crystal  case  method  remark  result
Si(111), with one F on each top Si atom  surface F atom (bonded to Al of the adsorbate; level with the adsorbate-free surface's top heavy atom) beside reacted AlMe2Cl (turned into C2H6AlClF (with F from the slab, on Si)), coverage 0.87 per nm²  PBEsol ΔSCF on r2SCAN+rVV10 geometries  its lab check passed, but had no case like this; an idealized termination; other products may be lower  F 1s core ionization energy (relative to the vacuum level of the surface with no adsorbate, calibrated using one experimental peak) 690.74 eV
F-terminated amorphous HfO₂ (6.7 F nm⁻²)  F atom (bonded to B, and to Hf of the surface; one of 2 alike) of intact adsorbed BF3, adsorbed at an areal density of 0.84/nm²  r2SCAN ΔSCF on r2SCAN+rVV10 geometries  its lab check passed, but had no case like this; one small patch, and a learned potential made the glass; the surface is metastable, as it has a lower form  F 1s core ionization energy (relative to the vacuum level of the surface with no adsorbate, calibrated using one experimental peak) 691.92 eV
bilayer of a-HfO₂ on top of a-Al₂O₃  added F atom (bonded to 1 Al at 1.91 Å and 1 Hf at 2.12 Å with an angle of 139°; 0.1 Å into the amorphous Al2O3 from the interface) at an O vacancy with added F (charge +1; 0.1 Å into the amorphous Al2O3 from the interface) in a stack  HSE06 ΔSCF  atoms' shifts narrowly missed their lab check; one small model of the interface; includes a wider rearrangement of the stack; atoms move off their sites  core-level F 1s binding energy (on a scale that puts the mean O 1s line of the amorphous Al2O3 at 531 eV, calibrated to one measured line of each element) 685.17 eV
SiO₂ film on a relaxed Si₀.₂₅Ge₀.₇₅(001) substrate  added F atom (bonded to 1 Ge at 1.75 Å; 1.0 Å into the amorphous SiO2 from the interface) at a Ge dangling bond (backed by two Ge and one Si) with added F (charge 0; 0.2 Å into the amorphous SiO2 from the interface) in a stack  HSE06 ΔSCF  atoms' shifts narrowly missed their lab check; one small model of the interface; the alloy is an ordered stand-in  F 1s line position on the binding-energy scale (Si₀.₂₅Ge₀.₇₅ VBM at zero, calibrated to one measured line) 683.96 eV
bare Al(111) surface  F atom (bonded to 2 Al of the surface; one of 2 alike) of reacted ClF3 (split into Cl (on Al) and 3 × F (on Al)), adsorbed at an areal density of 0.91/nm²  RPBE ΔSCF on r2SCAN+rVV10 geometries  its lab check passed, but had no case like this; other products may be lower  F 1s core-level binding energy relative to EF (calibrated against one experimental peak) 685.47 eV
bare Cu(111) surface  F atom (bonded to C; one of 2 alike) of intact adsorbed CF2, adsorbed at an areal density of 1.14/nm²  PBEsol ΔSCF on r2SCAN+rVV10 geometries  its lab check passed, but had no case like this  F 1s core-level binding energy relative to EF (calibrated against one experimental peak) 685.96 eV
clean NiSi(010) surface (indexed in Pnma with b as the shortest axis)  F atom (bonded to Si of the surface; one of 2 alike) of reacted SF4 (split into F2S (on Ni) and 2 × F (on Si)), adsorbed at an areal density of 0.89/nm²  r2SCAN ΔSCF on r2SCAN+rVV10 geometries  its lab check passed, but had no case like this; the thin slab distorts; the surface is metastable, as it has a lower form; other products may be lower  F 1s core-level binding energy relative to EF (calibrated against one experimental peak) 685.00 eV
(100)-oriented Si₀.₅Ge₀.₅ in the 2×1 dimer reconstruction with one chemisorbed Cl at every dimer atom  F atom (in FN; bonded to N) of reacted NF3 (split into FN (on Ge and Si), F (on Si) and F (on Ge)), adsorbed at an areal density of 0.82/nm²  r2SCAN ΔSCF on r2SCAN+rVV10 geometries  one random arrangement of the alloy; other products may be lower; less sure, as electrons probably drifted into a level that the hole pulls down  F 1s core ionization energy (relative to the vacuum level of the surface with no adsorbate, calibrated using one experimental peak) 690.95 eV
hydroxylated monoclinic ZrO2(-111), with 4.5 bridging OH per nm²  F atom (bonded to C; one of 2 alike) of intact adsorbed CHF3, coverage 0.75 per nm²  r2SCAN ΔSCF on r2SCAN+rVV10 geometries  its lab check passed, but had no case like this  F 1s core ionization energy (relative to the vacuum level of the surface with no adsorbate, calibrated using one experimental peak) 693.69 eV
hydroxyl-terminated hexagonal La₂O₃(0001) with a surface OH density of 10.0 nm⁻²  F atom (bonded to Mo, and to La of the surface; accepting 2 H bonds from O) of intact adsorbed MoF6, adsorbed at an areal density of 0.83/nm²  r2SCAN ΔSCF on r2SCAN+rVV10 geometries  its lab check passed, but had no case like this; one of several forms of this termination; the surface is metastable, as it has a lower form; a bond of the surface opens; a little less sure, as it converged slowly  F 1s core ionization energy (relative to the vacuum level of the surface with no adsorbate, calibrated using one experimental peak) 688.31 eV
bare AlN(10-10)  F atom (bonded to C, and to Al of the surface) of intact adsorbed octafluorocyclobutane, coverage 1.08 per nm²  PBEsol ΔSCF on r2SCAN+rVV10 geometries  its lab check passed, but had no case like this; less sure, as electrons probably drifted into a level that the hole pulls down  F 1s core ionization energy (relative to the vacuum level of the surface with no adsorbate, calibrated using one experimental peak) 694.23 eV
bare GaN(10-10) surface  F atom (bonded to Ga of the surface; F-surface Ga 1.78 Å) of reacted SF6 (split into F3S (on N), F (on N) and 2 × F (on Ga)), adsorbed at an areal density of 1.01/nm²  r2SCAN ΔSCF on r2SCAN+rVV10 geometries  its lab check passed, but had no case like this; other products may be lower  F 1s core ionization energy (relative to the vacuum level of the surface with no adsorbate, calibrated using one experimental peak) 688.63 eV